DFT results

| crystal | symmetry | system | method | result |
|---|---|---|---|---|
| Cu3Au-type TiIr3 | - | 2 GPa | DFT-PBEsol | bulk modulus B 338 GPa |
| MgTa5O12 | C2 | on the lattice of MgV5O12 | r²SCAN+D3(BJ)-ATM | average DOS within approximately ±0.4 eV of the Fermi level 0.151 states/eV per atom |